When ordered Hf0.5Ti0.5N (space group P-3m1, #164) is calculated with DFT (r2SCAN), the density of states N(E) averaged over approximately EF ± 0.4 eV is 0.386 states/eV per atom. We ran DFT (PBEsol) on ordered Hf0.5Zr0.5STe (space group Pm, #6) and found that its density of states N(E) averaged over approximately EF ± 0.4 eV is 0.192 states/eV per atom. When ordered Hf0.5Zr0.5WC (space group P3m1, #156) (2:2 superlattice) is calculated with DFT (PBEsol), the density of states N(E) averaged over approximately EF ± 0.4 eV is 0.509 states/eV per atom. We ran MS2 on Li4Hf2TaV (space group Pmm2, #25) (1:1 superlattice) and found that its density of states N(E) averaged over approximately EF ± 0.4 eV is 0.766 states/eV per atom.